Computed values

r2SCAN+rVV10 predicts that a C atom (bonded to 3 H and C; one of 3 alike) of intact adsorbed (2,4-dimethylpentadienyl)(ethylcyclopentadienyl)ruthenium on hydroxylated monoclinic HfO2(-111), with 2.3 terminal OH and 2.3 bridging OH per nm² (coverage 0.76 per nm²) has a distance from C to its nearest bonded H neighbour of 1.09 angstrom, a d_max(C–H) of 1.10 angstrom, a C–C bond length of 1.50 angstrom and a vertical position with respect to the top non-H surface atom prior to adsorption of 2.1 angstrom.